trigonal Hf3WAl2 in P-3m1 by MACE-MPA-0 (machine-learned potential) → Hill-averaged shear modulus GH 74.67 GPa, Hill-averaged Young's modulus 193.9 GPa, stiffness matrix element C11 275.3 GPa, stiffness matrix element C12 114.0 GPa, stiffness matrix element C13 92.40 GPa, stiffness matrix element C33 294.7 GPa